Formula; Case; Method; Remark; Centre-to-nearest-nucleus radius of the biggest void at 21% elongation [Å]; Largest lateral slip between neighbouring atoms at 21% strain [Å]
Mn substituting for Cu at the Σ5 (310)[001] symmetric tilt grain boundary in fcc Cu; one Mn atom per 0.20 nm² of boundary, pulled along its normal at 0 K with the lateral lattice held, 40-site bicrystal 3.6 Å across at its narrowest with boundaries 12 Å apart, strain counted from the clean bicrystal's length; DFT-r2SCAN; not fully relaxed; 2.9; 1.2